CH3CH2O(ads) on CH2CHCHCH2-precovered Ru(0001) with a CH2CHCHCH2 areal density of 2.0 × 10^14 cm⁻², lateral cell area: 1.02 nm²; rev-vdW-DF2; shortest bond from adsorbate O to surface Ru 2.18 Å; longest C-H bond length within the adsorbate 1.11 Å; C-C bond length within the adsorbate 1.52 Å; C-O bond length within the adsorbate 1.43 Å